Q: What does r²SCAN give for a neutral V_Ru center in NiRuSi2Zr in I-4m2 (25-atom cell)?
A: The N(E) within ~0.4 eV of E_F is 0.430 states/eV per atom.

Q: What does PET-OMat-S+D3(BJ) (machine-learned potential) give for a sheet of WMoS3Se in Cm (1 layer)?
A: The cleavage energy is 0.5 J/m².

Q: What does HSE06@PBE give for the (11-20) surface of PbSnSeTe in R3m (8.7 Å film)?
A: The computed band gap E_g is 1.2 eV.

Q: What does EAM (force field) give for the (110) surface of AuPt in P4/mmm (11.9 Å film)?
A: The E_surf is 0.8 J/m².

Task: estimate the optB88-vdW result for an In_Sn center in alpha-tin(II) oxide in P4/nmm (1 in 16) (remark: doubtful: it includes the strain energy of another functional's geometry).
Answer: energy of substitution 0.5 eV

Task: estimate the SevenNet-0 (machine-learned potential) result for a neutral Ba vacancy (site 1 of 3) in Ba3ZrSnO7 in I4mm (24-atom cell, from the pure elements).
Answer: formation energy 7.7 eV

Task: estimate the LDA result for a (110)-oriented N3Ti2Zr surface in I4/mmm (4.4 Å film) (remark: doubtful: it includes the strain energy of another functional's geometry).
Answer: E_surf 1.8 J/m²

Task: estimate the PBE+D3(BJ) result for a two-dimensional crystal of Hf3S10Zr2 in C2/m (1 layer).
Answer: mean NN distance 2.543 Å, vertical distance between the top and bottom atoms 2.921 Å, unit cell dimension a 3.628 Å and unit cell dimension b 31.38 Å

Task: estimate the SevenNet-l3i5 (machine-learned potential) result for a (10-11)-oriented FeNi surface in R-3m (8.5 Å film).
Answer: E_surf 1.8 J/m²

Task: estimate the optB88-vdW result for a (001)-oriented Al4MoTi surface in C2/m (18.1 Å film).
Answer: N(E) within ~0.2 eV of E_F 0.478 states/eV per atom

Task: estimate the vdW-DF2 result for a neutral H interstitial in MgNiO2 in C2/m (24-atom cell) (remark: doubtful: the moment doesn't fit the electron count, so bands are partly filled on this k-mesh).
Answer: net spin magnetisation per cell 9.905 μ_B and largest local magnetic moment (spin contribution) 1.570 μ_B

Q: What does SevenNet-0 (machine-learned potential) give for an Al_Sn center in Se4SnTi in P3m1 (1 in 4) (remark: doubtful: it includes the strain energy of another functional's geometry)?
A: The energy of substitution is -1.1 eV.

Task: estimate the PBEsol result for BrCa2Cl3 in Pm.
Answer: orientationally averaged effective hole mass (harmonic average) 1.620 m_e, G_H 11.82 GPa, VRH Young's modulus 30.11 GPa, maximum zone-centre vibrational frequency of the computational cell 237.7 1/cm, alloy formation enthalpy from the Pnnm parent compounds CaBr2 and CaCl2 2.043 meV per atom and Poisson's ratio (Voigt–Reuss–Hill average) 0.274

Q: What does LDA give for a Cu_Zn center in MgO2Zn in P4/mmm (under -1.5% of biaxial strain in the (001) plane, 1 in 8)?
A: The computed maximum gap around the Fermi energy is 0.627 eV and the computed ε(lowest unoccupied) − ε(highest occupied) is 0.025 eV.
In experiments on Mg0.5Zn0.5O (alloy), the band gap is 4.5 eV (film, metastable solid solution).

Task: estimate the PET-MAD-S 1.6 (machine-learned potential) result for the (100) surface of Ru2Cu3Al5 in C2/m (6.1 Å film).
Answer: E_surf 2.3 J/m²

Task: estimate the PBEsol result for a neutral Ge_Si center (site 2 of 5) in Ge3Si5 in Cm (32-atom cell, Si-rich).
Answer: formation energy 0.0 eV

Q: What does PBE give for a neutral Ti_i center in BSnTi2 in P63/mmc (32-atom cell, from the pure elements) (remark: doubtful: it includes the strain energy of another functional's geometry)?
A: The formation energy is 5.0 eV.

Q: What does PBEsol give for a Ga_Si center (site 5 of 5) in GePbSi14 in P-42m (1 in 28) (remark: doubtful)?
A: The net spin magnetisation per cell is 0.002 μ_B and the largest local magnetic moment (spin contribution) is 0.000 μ_B.

Task: estimate the PBE+D3(BJ) result for the (110) surface of orthorhombic tridymite (SiO2) in C2221 (13.2 Å film).
Answer: conduction band minimum below the vacuum level 5.0 eV
In the lab, SiO2 (amorphous) shows an electron affinity of 0.9 eV (300 K, approximate).

Q: What does revTPSS give for Ge3N4 in I-43d?
A: The CBM effective mass is 0.20 m_e.

Task: estimate the LDA result for a two-dimensional crystal of HfO4SSeZr.
Answer: computed band gap E_g 0.8 eV

Q: What does LDA give for a (110)-oriented slab of AlCuIn (about 9 Å thick, with Tl for the outermost In) (remark: doubtful)?
A: The N(E) within ~0.2 eV of E_F is 0.460 states/eV per atom.

Q: What does WC give for a (100)-oriented slab of indium monoantimonide (about 14 Å thick)?
A: The N(E) within ~0.2 eV of E_F is 0.481 states/eV per atom.

Task: estimate the PBE+D3(BJ) result for a (110)-oriented cubic aluminum monophosphide surface (17.4 Å film).
Answer: conduction band minimum below the vacuum level 4.6 eV

Task: estimate the LDA result for a two-dimensional crystal of SSnTe in P3m1 (3 layers) (remark: doubtful).
Answer: vacuum work function 5.7 eV

Q: What does rev-vdW-DF2 give for a neutral Ge_i center in BiGeSbTe4 in R3m (28-atom cell)?
A: The largest displacement of a host atom is 0.375 Å.

Task: estimate the PW91 result for the (100) surface of CoNi2Si6 in Immm (3.8 Å film) (remark: doubtful: it includes the strain energy of another functional's geometry).
Answer: E_surf 1.4 J/m²

Task: estimate the PBEsol result for B4CoMn in Pmm2.
Answer: Debye temperature from elastic constants 903.9 K

Task: estimate the MACE-MPA-0 (machine-learned potential) result for a Bi_Si center (site 2 of 2) in dipalladium silicide in P31m (1 in 9).
Answer: energy of substitution 2.9 eV

Task: estimate the LDA result for the (010) surface of AlGa2B3N6 in Cm (12.9 Å film) (remark: doubtful: the cells may differ in a second way, such as a distortion that only some of them made, so their differences needn't come from the stated change).
Answer: ionization energy 5.1 eV

Task: estimate the LAK result for Al2NP in P3m1 (remark: doubtful: the gap is so narrow that the bands may be crossed or inverted).
Answer: computed band gap E_g 0.1 eV

Q: What does r²SCAN+D4 give for a two-dimensional crystal of Bi3SbSeTe5 in Pm (1 layer)?
A: The computed band gap E_g is 1.2 eV.